Computed values

With DD-r2SCAN, we obtain for N on the Se site in 2H-tungsten diselenide in No. 194 (net spin 1 μB at charge 0 and 0 μB at charge -1) a ΔQ (0/-1) of 0.75 amu^½ Å and a max. atomic displacement, 0/-1 of 0.04 Å.
Calculations on B diffusing interstitially in tantalum disilicide in No. 180 with RPBE on rescaled r2SCAN geometries (remark: not checked against measurements) yield a migration barrier for 3D diffusion without ZPE correction of 1.93 eV and a ZPE-corrected 3D migration barrier (ZPE from r2SCAN) of 1.91 eV.
With HSE06-D3(BJ)//r2SCAN+rVV10, we obtain for the etch step (*N)3SiF + HCl(g) → (*N)2SiClF + *NH (HCl breaking the Si-N back bond) on amorphous Si₃N₄ functionalized with NH₂ (4.3/nm²) and NH (4.3/nm²) (at the Si that starts bonded to F at 1.61, N at 1.74, N at 1.74 and N at 1.75 Å, whose 1.74 Å bond breaks, 1.16 nm² cell) (remark: not checked against measurements; its edge-sharing tetrahedra may be unusually reactive; one patch of a glass that a learned potential made; one site of one small amorphous model; the surface is metastable, as it has a lower form) a product energy relative to the separated reactants of -0.50 eV.
With r2SCAN+rVV10, we obtain for OH adsorbed on fluorinated α-Al2O3(0001), with 5.1 terminal F and 5.1 bridging F per nm² (coverage 0.73 per nm², intact) a shortest bond from adsorbate O to surface Al of 1.92 Å and a largest change in O–H bond distance upon adsorption of 0.002 Å.
Calculations on a Si atom (bonded to 3 C and Cl) of intact adsorbed SiMe3Cl on clean Pt(111) (coverage 0.94 per nm²) with RPBE ΔSCF on r2SCAN+rVV10 geometries (remark: not checked against measurements; at best metastable, as a reacted form is lower) yield a work-function-corrected Si 2p3/2 BE shift (adsorbate-free surface Φ added) relative to Si bonded to 3 C and Cl in gas-phase TMSCl of -0.60 eV.
With HSE06-D3(BJ)//r2SCAN+rVV10, we obtain for the etch reaction 1/2 La2O3(s) + 3 HCl(g) + PMe3(g) → LaCl3(PMe3)(g) + 1.5 H2O(g) of La₂O₃ in its bulk form in P-3m1 (remark: only r2SCAN+rVV10 has a lab check's verdict) an overall ΔE per removed atom of -0.74 eV.
With PBEsol ΔSCF on r2SCAN+rVV10 geometries, we obtain for an O atom (bonded to C, and to Si of the surface) of intact adsorbed dicobalt hexacarbonyl tert-butylacetylene on bare NiSi(010), in the setting Pnma, whose b is the shortest axis (coverage 0.44 per nm²) (remark: its lab check passed, but had no case like this; the thin slab distorts; the surface is metastable, as it has a lower form; partly dissociated, with a bond stretched by over 18%; a bond of the surface opens) an O 1s BE (vs. EF, one-point calibration to experiment) of 532.47 eV.
With PBE0-D3(BJ) on r2SCAN+rVV10 geometries, we obtain for the reaction As-Se + H2 → As-H + H-Se of one molecule with one As-Se bond in amorphous As2Se3 (at one 2.45 Å bond picked as typical, with the attacked As bonded to 3 Se, and the leaving Se to 2 As at an angle of 85° to the bond) (remark: not checked against measurements; a learned potential made the glass) an energy of the molecular precursor state relative to the gas-phase molecule plus the empty glass of 0.38 eV.
Calculations on Br-covered Mo(100) at a coverage of 1.3 Br atoms/nm², starting from the clean surface (0.79 nm² cell) with RPBE//r2SCAN+rVV10 (remark: a rebuilt layer, which a real surface needn't reach; r2SCAN+rVV10 missed its lab check on level shifts; r2SCAN+rVV10's magnetism here may be an artefact) yield a work function of 3.89 eV and a work function shift with respect to the unmodified surface of -0.02 eV.
Calculations on an O atom (bonded to 1 In, 1 Ga and 2 Zn; 3.13 Å from the defect) at an O vacancy holding one H (charge +1; as H on metal; the missing O was bonded to 2 In and 2 Zn; nearest metals Zn at 1.7 Å, In at 2.2 Å, In at 2.5 Å, Zn at 2.7 Å and Ga at 3.2 Å) in amorphous phase of In-Ga-Zn-O with 1:1:2 cation stoichiometry with LAK on r2SCAN geometries (remark: such values missed their lab check; a learned potential made the glass) yield a ¹⁷O C_Q of 1.60 MHz.
With r²SCAN, we obtain for a Σ9 (221)/[11̄0] symmetric tilt grain boundary in face-centred cubic Ag (pulled along its normal at 0 K with the lateral lattice held, 80-site bicrystal 5.8 Å across at its narrowest with boundaries 14 Å apart, 450 eV cutoff, strain counted from the clean bicrystal's length) (remark: not fully relaxed) a radius of the largest empty sphere between nuclei at 24% strain of 4.0 Å and a maximum lateral displacement between neighbouring atoms at 24% strain of 2.5 Å.
Calculations on the reaction Al* + 3 F* + Htfac(g) → Al vacancy + AlF2(tfac)(g) + HF(g) (tfac = trifluoroacetylacetonate) at a top Al atom (originally bonded to 5 F) on α-AlF3(01-12) at its fivefold site (1.92 nm² cell) with rev-vdW-DF2//r2SCAN+rVV10 (remark: r2SCAN+rVV10 missed its lab check on which materials etch) yield an overall ΔE per removed atom of 3.87 eV.
With DD-r2SCAN + one-dimensional multiphonon theory with HSE06 coupling, we obtain for a Bi substitutional paired with a Te substitutional in silicon (net spin 0 μB at charge +3 and 1 μB at charge +2) (remark: one charge is never the lowest (negative U); the pair isn't bound at some charges; such values missed their lab check badly, and real capture can be far faster) a direct MPE hole capture cross section at 300 K (initial charge +2) of 3.3e-18 cm².
Calculations on Mo in place of Si at the MoSi₂(110) (tetragonal) / TaN(0001) (WC-type, Ta-terminated) coincidence interface (one antisite atom per 0.71 nm², matched at 4:9 surface cells, rotated by 0.1°, TaN strained by 2.8% and 2.5%) with PBEsol (remark: the same calculation in r2SCAN missed its lab check; an idealized interface, with no sites tried inside the TaN; the conductor would break within itself first) yield a Rice–Wang ΔW_sep per antisite atom (TaN fracture surface, < 0 embrittling) of 1.57 eV.
Calculations on a single Bi atom adsorbed at an A-type, square-microfaceted step of Ti(0001) with transition-state theory on RPBE with PBEsol's prefactor (remark: the same calculation in r2SCAN+rVV10 missed its lab check on barriers) yield a hop-over (roll-over) step-descent rate per path at 25 °C of 0.0029 s⁻¹, a hop-over (roll-over) step-descent rate per path at 100 °C of 2.7 s⁻¹, a hop-over (roll-over) step-descent rate per path at 250 °C of 6500 s⁻¹ and a hop-over (roll-over) step-descent rate per path at 400 °C of 490000 s⁻¹.
Calculations on an In atom (bonded to 5 O; to 6 O without the defect; 2.78 Å from the defect) at interstitial H (charge +1; as a hydroxyl; nearest metals In at 2.5 Å, In at 2.6 Å, In at 2.8 Å, Ga at 2.9 Å and In at 3.0 Å) in amorphous oxide of In and Ga in the atomic ratio 2:1 with HSE06 on r2SCAN geometries (remark: such values missed their lab check, which had only other elements; a learned potential made the glass; includes a lasting rearrangement of the glass) yield a quadrupole coupling constant C_Q of ¹¹⁵In of 247 MHz.
With LDA, we obtain for a (001) superlattice of perovskite SrTiO3 and CaTiO3 (3 and 1 cation planes in turn, stress-free, space group Pmc21, pseudocubic axes a ≤ b) (remark: the same calculation in PBEsol on the r2SCAN+rVV10 structure missed its lab check) an a-axis high-frequency permittivity ε∞ of 6.19, a b-axis optical permittivity of 6.19 and a clamped-ion dielectric constant in the c direction of 6.25.
With rev-vdW-DF2, we obtain for the reaction Al(CH3)3* → Al(CH3)2* + CH3* on Al-terminated RuAl(100) precovered with 1.9 chd per nm² (1.61 nm² cell, chd: 1,3-cyclohexadiene) (remark: this method missed its lab check on clean surfaces' barriers) a reaction barrier measured from the adsorbed reactant of 0.87 eV and an apparent activation energy relative to the gas-phase reactant of -0.66 eV.
With r2SCAN+rVV10//rev-vdW-DF2, we obtain for the reaction Zr(N(CH3)2)2* → Zr(N(CH3)2)* + N(CH3)2* on Al-terminated D023-ZrAl3(110) (remark: this method puts whole depositions too far uphill) a ΔE of reaction with adsorbates at infinite separation of 0.01 eV.
With RPBE//rev-vdW-DF2, we obtain for H₂O(ads) on Ir(211) (1.6 CH3C5H4/nm² preadsorbed) (1.82 nm² cell) (remark: the same calculation in rev-vdW-DF2 missed its lab check on clean surfaces; the clean surface's cell may differ in width) a change in adsorption energy relative to the clean surface (positive = weaker binding) of 0.13 eV.
With HSE06 ΔSCF on r2SCAN geometries, we obtain for Be on B's site next to interstitial H in cubic BAs in F-43m (charge 0, atom: As with 1 H at 1.63 Å, 3 B at 2.06 to 2.07 Å and 1 Be at 2.44 Å, 1.6 Å from the defect) (remark: such values missed their lab check; one k-point can split like atoms by about 0.3 eV) an As 3d core-level binding energy shift from the defect-free crystal of 0.46 eV.
Calculations on interstitial C next to interstitial C in C in Fd-3m (charge 0, C1 symmetry, further mode above the host's phonon bands: the 5th highest of 8 calculated, largest on a C with 4 C as neighbours) with r²SCAN (remark: the defect has a further local mode, which wasn't calculated) yield a harmonic frequency ω of 1425 cm^-1.
Calculations on the band of the rock of NH2 bonded to Al (2 modes per cell) at the reacting site before the step N-H* + Hf(NEtMe)4 → N-Hf(NEtMe)3* + HNEtMe on AlN(101̄0) fully covered with Al–NH₂ and N–H groups (one adsorbate per top-layer Al or N) (0.9 nm² cell) with r2SCAN+rVV10 (remark: less sure, as it couples to atoms that were held) yield a contribution of the assigned motion to the band of 68 %.
With binary-encounter-Bethe (BEB) theory on G0W0 levels//ωB97X-D3(BJ), we obtain for gaseous V(tBu)Cl3 (name: (tert-butyl)trichlorovanadium) (remark: not checked against measurements) a peak value of the total electron ionisation cross-section Q_ion of 25.4 Å² and an electron energy at which the ionization cross section peaks of 72 eV.
Calculations on the O atom (of those within 4 Å) whose 1s level changes most at an O vacancy holding one H (charge -1; with two electrons trapped on metals) in amorphous oxide of Ga and Zn in the atomic ratio 1:1 with HSE06 ΔSCF on r2SCAN geometries (remark: not checked against measurements; a learned potential made the glass; without the cell's charged background, about 0.2 eV higher per unit of positive charge; some sites may ionize in a larger cell; some sites aren't minima in HSE06; some sites include a lasting rearrangement of the glass) yield a ΔEB(O 1s) relative to the O average in the defect-free film (mean of 27 sites) of -0.38 eV, an Eb(O 1s, lowest of 27 sites) − Eb(O 1s, defect-free film mean) of -1.26 eV, a highest of 27 site-resolved oxygen 1s binding-energy shifts, with the oxygen mean in the defect-free film taken as zero of 0.34 eV, an O 1s core-level shift (CLS) from the mean O 1s binding energy of the defect-free film, averaged over the 11 sites with 2 Ga and 1 Zn nearest neighbours of -0.29 eV, an O 1s core-level shift (CLS) from the mean O 1s binding energy of the defect-free film, averaged over the 3 sites with 2 Ga and 2 Zn nearest neighbours of -0.17 eV and a mean shift in O 1s core-electron binding energy (ΔCEBE) across the 3 sites whose first coordination shell is 3 Ga, measured from the O average in the defect-free film of -0.33 eV.
Calculations on CHF3 adsorbed on amorphous HfO2 with 6.7 F per nm² (coverage 0.84 per nm², intact) with r2SCAN+rVV10 (remark: one small patch, and a learned potential made the glass; the surface is metastable, as it has a lower form) yield an energy cost of deforming the surface to its adsorbed geometry of 0.06 eV, an energy cost of distorting the adsorbate from its free geometry to its adsorbed geometry of 0.04 eV, an E_int between the deformed adsorbate and surface of -0.79 eV, a nonlocal dispersion component of E_ads of -0.27 eV, a ΔZPVE upon adsorption of 0.03 eV and a top harmonic vibrational wavenumber of the adsorbate of 3169 cm^-1.
Calculations on interstitial Cr in HZO in No. 2 (an ordered alloy) with DD-RSH-CAM (remark: a lower state may be missing; a charge may not be stable; the carriers may be the host's own; a further charge may be stable; this method missed its lab check) yield a lower limit of the stable charge states of -3 e.
With HSE06, we obtain for Ir on Zr's site in monoclinic ZrO2 in P21/c (charge +3, spin 2, about C1 symmetry, nucleus: O with 1 Ir at 1.86 Å and 2 Zr at 2.20 to 2.26 Å, 1.86 Å from the atom with the most spin) a ¹⁷O HFC principal value Aii (lowest in magnitude) of 6.65 MHz, a ¹⁷O HFC principal value Aii (second largest in magnitude) of -9.66 MHz, a ¹⁷O principal hyperfine coupling constant (largest in magnitude) of -16.6 MHz and a core spin-polarisation contribution to A_iso(¹⁷O) of 10.4 MHz.
With ωB97M-V//ωB97X-D3(BJ), we obtain for gaseous Co(SiClF2)(tmeda)Cl (tmeda: tetramethylethylenediamine) a doublet–quartet gap, E_doublet − E_quartet of 42.5 kJ mol⁻¹.
With r2SCAN+rVV10, we obtain for the reaction SbH3(g) → SbH2* + H* (dissociative adsorption; SbH2 goes to the In atom and H to the P atom) at the two atoms of one dimer (bare In and bare P) on clean InP(001)-2×4 with mixed dimers (2.77 nm² cell) (remark: charges from the smooth valence density) a q_Bader(reacting In) at the TS of 0.49 e, a q_Bader(reacting P) at the TS of -0.63 e, a q_Bader(reacting Sb) at the TS of 0.43 e and a q_Bader(reacting H) at the TS of -0.07 e.
Calculations on a metal with a share of the trapped electrons at an O vacancy holding one H (charge -1; with two electrons trapped on metals) in amorphous phase of In-Ga-Zn-O with 2:1:3 cation stoichiometry with r²SCAN (remark: such values missed their lab check; a learned potential made the glass; most sites may ionize in a larger cell; some sites aren't minima in HSE06; some sites include a lasting rearrangement of the glass; most sites are probably less stable than at charge +1) yield a mean absolute ⁶⁷Zn quadrupolar coupling constant C_Q over 10 sites where that atom is Zn of 21.7 MHz, a smallest absolute ⁶⁷Zn quadrupole coupling constant C_Q among 10 sites occupied by Zn of 12.2 MHz, a maximum absolute nuclear quadrupole coupling constant C_Q of zinc-67 among 10 sites where that atom is zinc of 38.2 MHz and a 1σ scatter of absolute ⁶⁷Zn C_Q values over 10 sites occupied by Zn of 8.3 MHz.
Calculations on Mo on the In site in bixbyite indium oxide in No. 206 (charge +1, spin 1, on the In site with 6 O at a mean 2.19 Å, about C2 symmetry, nucleus: O with 1 Mo at 2.01 Å and 3 In at 2.24 to 2.30 Å, 2.01 Å from the atom with the most spin, mean of 2 alike) with DD-PBE0 on HSE06 geometries (remark: the sign means little, as η is near 1) yield a CQ(¹⁷O) of 2.76 MHz.